Crystal, Theory, Shortest distance across [Å], Interface dipole [eV]
cubic LuMg(111) deposited on hexagonal perovskite Ba₅Nb₄O₁₅(0001), r2SCAN+rVV10, 2.07, 0.39
cubic NbO(100) deposited on tetragonal MgF₂(100), r2SCAN+rVV10, 2.05, -0.32
cubic VN(100) deposited on tetragonal PbTiO₃(100), r2SCAN+rVV10, 2.03, 0.11
fcc Ni(111) deposited on rhombohedral Ga₂O₃(0001), r2SCAN+rVV10, 2.46, -0.04